Calculated properties

r2SCAN gives Ca2NiIr3Ge4 (P-4m2) a minimum iridium–germanium bond distance d_min of 2.45 Å, a minimum nickel–germanium bond distance d_min of 2.45 Å and a minimum calcium–iridium bond distance d_min of 3.19 Å.